Simulation summary

TM run on Cu3SrO4 in Pm-3n, neutral copper-site vacancy, 32-atom cell finished: electronic density of states near the Fermi level (within about 0.4 eV) = 0.380 states/eV per atom
DFT-LDA run on potassium trisulfide (K2S3) in Cmc21, (100) facet, 10.8 Å film finished: valence band maximum below the vacuum level = 4.57 eV
PET-OMat-S (machine-learned potential) run on Zn2MgRb2Se4 in C2/m finished: atomic volume = 27.5 Å3/atom
HSE06 hybrid DFT run on InZr3Hf3 in P63/m, scandium substitutional on zirconium, 1 in 12 finished: substitution energy = -0.10 eV
DFT (PBEsol) run on NiAs-type titanium monoselenide in P63/mmc, calcium substitutional on titanium, 1 in 18 finished: substitution energy = 0.19 eV
r2SCAN meta-GGA run on AgZn2GaS4 in I-42m, (100) surface, 5.5 Å film finished: surface energy σ = 0.75 J/m²
r2SCAN meta-GGA run on BiK2Rb in P-6m2 finished: unit-cell parameter a = 6.231 Å, c-axis length = 11.26 Å, crystallographic density Dx = 3.269 g/cm3, mean distance to the closest neighbouring atom = 3.671 Å, minimum nearest-neighbour distance = 3.597 Å
DFT-LDA run on Sn4Cd2Te3S3 in Amm2 (remark: doubtful: the cell and its end members may not have kept one structure) finished: formation energy referenced to the I4/mmm phases of Sn2CdS3 and Sn2CdTe3 = 69.18 meV/atom
DFT-LDA run on ReTl2Br6 in C2/m, sheet, 1 layer (remark: not the ground state) finished: EA = 5.19 eV
HSE06 hybrid DFT run on monoclinic lanthanum cobalt manganite finished: atomic volume = 11.8 Å3/atom
SCAN0 run on Zn7S3Te4 in Imm2 finished: computed largest energy gap near the Fermi level = 2.403 eV, computed energy gap between occupied and unoccupied states = 2.403 eV
r2SCAN meta-GGA run on sodium peroxide (NaO) in Immm, (010) facet, 14.5 Å film finished: surface energy σ = 0.58 J/m²
HSE06+D3(BJ) run on P2S5 in C2/c, Ge substituting for P, 1 in 8 finished: computed energy gap between occupied and unoccupied states = 1.128 eV, M_tot per cell = 1 Bohr magnetons, maximum site-projected spin moment = 0.369 Bohr magnetons
DFT (PBEsol) run on SnGe3O8 in C2, Sb substituting for Ge (site 2 of 2), 1 in 6 finished: substitution energy = 2.35 eV
DFT (PBEsol) run on corundum-type vanadium sesquioxide in R-3c, hydrogen substitutional on oxygen, 8.33% H finished: electronic density of states near the Fermi level (within about 0.4 eV) = 0.590 states/eV per atom, spin polarization near EF = 5.41 %, M_tot per cell = 6.814 Bohr magnetons, maximum site-projected spin moment = 0.948 Bohr magnetons
r2SCAN meta-GGA run on zinc peroxide (ZnO2) in Pa-3, lithium substitutional on zinc, 1 in 16 finished: unit-cell parameter a = 4.860 Å, mean dopant-site bond length (CN = 6) = 2.108 Å, relative change in mean atomic volume = -0.756 %
MS-PBEl run on Mg2Pd in I41/amd, neutral Mg vacancy (14-fold site), 48-atom cell finished: electronic density of states near the Fermi level (within about 0.4 eV) = 0.379 states/eV per atom
r2SCAN meta-GGA run on ordered GaP0.125As0.875 in Fmm2, neutral arsenic antisite on the gallium site (site 2 of 4), 32-atom cell, from the pure elements finished: E_f = 2.51 eV
HSE06 hybrid DFT run on orthorhombic ruthenium diboride (remark: doubtful: the average over energy may be far from the value at the Fermi level itself, and can even change the other way) finished: electronic density of states near the Fermi level (within about 0.4 eV) = 0.137 states/eV per atom
r2SCAN meta-GGA run on CuHf2Si4 in Cmcm, (001) facet, 3.6 Å film finished: work function Φ = 4.50 eV
r2SCAN+D3(BJ)-ATM run on InAuSc in P63/mmc finished: electronic density of states near the Fermi level (within about 0.2 eV) = 0.467 states/eV per atom
r2SCAN meta-GGA run on TaFeNi2O6 in R3, sulfur substitutional on oxygen (site 1 of 2), 1 in 24 finished: M_tot per cell = 20 Bohr magnetons, maximum site-projected spin moment = 3.954 Bohr magnetons
r2SCAN+D3(BJ) run on CuHg2GaS4 in I-4 finished: E_f = -0.52 eV atom⁻¹
HSE12s run on IrCa4 in Pm-3m finished: electronic density of states near the Fermi level (within about 0.4 eV) = 0.526 states/eV per atom
DFT-LDA run on IrWNbO9 in P3, nitrogen substitutional on oxygen (next to 1 Ir and 1 W), 1 in 27 (remark: doubtful: it includes the strain energy of another functional's geometry) finished: substitution energy = 3.39 eV
HSE06 hybrid DFT run on CuCeGe in P63/mmc, neutral cerium-site vacancy, 24-atom cell finished: electronic density of states near the Fermi level (within about 0.4 eV) = 0.427 states/eV per atom, spin polarization near EF = 8.55 %, M_tot per cell = 6.146 Bohr magnetons, maximum site-projected spin moment = 0.966 Bohr magnetons
vdW-DF run on Nb2TiPtS8 in P3m1, zirconium substitutional on niobium (site 2 of 2), 1 in 8 (remark: doubtful: it includes the strain energy of another functional's geometry) finished: substitution energy = -1.54 eV
DFT (PBEsol) run on Pd2Cu2Sn in C2/m (remark: without LO-TO splitting) finished: highest Γ-point phonon frequency = 206 cm^-1
PET-OMat-S (machine-learned potential) run on ordered Sn0.1875Si0.8125 in Cm, neutral interstitial lithium atom, 32-atom cell, Si-rich finished: E_f = 0.18 eV
HSE06 hybrid DFT run on Mo4Ta5 in I4/mmm, (100) facet, 14.5 Å film finished: computed bandgap energy = 0.00 eV
r2SCAN+D3(BJ) run on Mo2TiS5Se in Cm finished: unit-cell parameter a = 15.39 Å, cell length b = 3.236 Å, c-axis length = 7.152 Å, crystallographic density Dx = 4.773 g/cm3, mean distance to the closest neighbouring atom = 2.406 Å, conventional unit-cell parameter β = 110.7 degrees
r2SCAN meta-GGA run on Sn3GaCu4Sr2 in P-4m2, neutral copper-site vacancy (site 1 of 3), 30-atom cell finished: average outward movement of the atoms coordinating the defect site = -0.082 Å, largest displacement of a host atom = 0.144 Å